{"formula": "sinoite (disilicon dinitride oxide)", "case": "-3% biaxial strain in the (001) plane", "xc": "DFT (LDA)", "longest distance from N to its first shell of neighbours [Å]": 1.711, "strain normal to the (001) plane [%]": 0.447}
{"formula": "BN (boron nitride)", "sg": "Fmm2", "case": "+4.5% biaxial strain in the (010) plane", "xc": "rev-vdW-DF2", "longest distance from N to its first shell of neighbours [Å]": 1.516, "strain normal to the (010) plane [%]": 0.169}
{"formula": "Hf1 N4 Ti3", "sg": "C2/m", "case": "+4.5% biaxial strain in the (001) plane", "xc": "DFT (r2SCAN)", "longest distance from N to its first shell of neighbours [Å]": 2.249, "strain normal to the (001) plane [%]": -2.634}
{"formula": "N3 Ti2 Zr1", "sg": "C2/m", "case": "+2.4% biaxial strain in the (010) plane", "xc": "DFT (r2SCAN)", "longest distance from N to its first shell of neighbours [Å]": 2.371, "strain normal to the (010) plane [%]": -1.485}
{"formula": "Ge2 N4 Si1", "sg": "P2_1/m", "case": "-1.5% biaxial strain in the (001) plane", "xc": "DFT (PBEsol)", "longest distance from N to its first shell of neighbours [Å]": 1.846, "strain normal to the (001) plane [%]": 1.157}
{"formula": "HfZrVN3", "sg": "Imm2", "case": "-2% biaxial strain in the (001) plane", "xc": "DFT (PBEsol)", "longest distance from N to its first shell of neighbours [Å]": 2.292, "strain normal to the (001) plane [%]": 1.647}
{"formula": "As1 B8 N6 P1", "sg": "Pmm2", "case": "at 4.5 GPa", "xc": "PBE+D3(BJ)", "longest distance from N to its first shell of neighbours [Å]": 1.592, "change in volume [%]": -9.452}
{"formula": "C1 N4 Ti4 V1", "sg": "Immm", "xc": "DFT (r2SCAN)", "longest distance from N to its first shell of neighbours [Å]": 2.149}
{"formula": "Al1 B3 N4", "sg": "Imm2", "case": "at 4 GPa", "xc": "PBE+D3(BJ)", "longest distance from N to its first shell of neighbours [Å]": 1.562, "change in volume [%]": -9.030}
{"formula": "InVN2Cl2", "sg": "Cm", "case": "-3% biaxial strain in the (100) plane", "xc": "PBE+D3(BJ)", "longest distance from N to its first shell of neighbours [Å]": 2.111, "strain normal to the (100) plane [%]": 2.217}
{"formula": "Ge1 Mg2 N4 Si1", "sg": "Pc", "case": "+0.8% uniaxial strain along [100]", "xc": "DFT (PBEsol)", "longest distance from N to its first shell of neighbours [Å]": 2.115, "mean transverse strain [%]": -0.171}
{"formula": "Al6 As2 N3 P1", "sg": "Cm", "case": "-4.5% uniaxial strain along [001]", "xc": "DFT (PBEsol)", "longest distance from N to its first shell of neighbours [Å]": 2.043, "mean transverse strain [%]": 1.466}
{"formula": "Al1 In1 N4 Sc2", "sg": "Pmm2", "case": "-0.8% biaxial strain in the (001) plane", "xc": "DFT (PBEsol)", "longest distance from N to its first shell of neighbours [Å]": 2.334, "strain normal to the (001) plane [%]": 0.447}
{"formula": "Al1 B2 Ga3 N6", "sg": "Cm", "xc": "r²SCAN+D3(BJ)", "remark": "doubtful: the result may have an error that comes from the set-up or the analysis", "longest distance from N to its first shell of neighbours [Å]": 1.867}
{"formula": "Hf3 N8 Si3", "sg": "C2", "case": "at 20 GPa", "xc": "DFT (r2SCAN)", "longest distance from N to its first shell of neighbours [Å]": 1.807, "change in volume [%]": -9.081}
{"formula": "N5 Sc3 Y2", "sg": "C2/m", "case": "-1.6% uniaxial strain along [100]", "xc": "DFT (PBEsol)", "longest distance from N to its first shell of neighbours [Å]": 2.397, "mean transverse strain [%]": 0.338}
{"formula": "Ge3 N8 Si1 Sn2", "sg": "Cm", "case": "+0.5% biaxial strain in the (001) plane", "xc": "DFT (PBEsol)", "longest distance from N to its first shell of neighbours [Å]": 2.136, "strain normal to the (001) plane [%]": -0.205}
{"formula": "Al1 Ga3 In2 N6", "sg": "Cm", "case": "+2.4% biaxial strain in the (100) plane", "xc": "DFT (PBE)", "longest distance from N to its first shell of neighbours [Å]": 2.213, "strain normal to the (100) plane [%]": -1.825}
{"formula": "SnGeSi4N8", "sg": "Pm", "case": "+3% uniaxial strain along [001]", "xc": "DFT (PBEsol)", "longest distance from N to its first shell of neighbours [Å]": 2.006, "mean transverse strain [%]": -0.766}
{"formula": "Al1 Ga1 N1 P1", "sg": "Pmm2", "case": "+0.5% biaxial strain in the (010) plane", "xc": "DFT (PBE)", "longest distance from N to its first shell of neighbours [Å]": 2.093}
{"formula": "Cr1 Mo1 N2", "sg": "Pmm2", "case": "-1% biaxial strain in the (001) plane", "xc": "DFT (PBEsol)", "longest distance from N to its first shell of neighbours [Å]": 2.112, "strain normal to the (001) plane [%]": 0.622}
{"formula": "GaAlN2", "sg": "Pmn21", "case": "-3% biaxial strain in the (100) plane", "xc": "DFT (PBEsol)", "longest distance from N to its first shell of neighbours [Å]": 1.928, "strain normal to the (100) plane [%]": 2.256}
{"formula": "In1 N2 Sc1", "sg": "Pmn2_1", "case": "+1.6% uniaxial strain along [001]", "xc": "DFT (r2SCAN)", "longest distance from N to its first shell of neighbours [Å]": 2.180, "mean transverse strain [%]": -0.650}
{"formula": "Ca4 Hf1 N4", "sg": "P-1", "xc": "DFT (r2SCAN)", "longest distance from N to its first shell of neighbours [Å]": 2.082}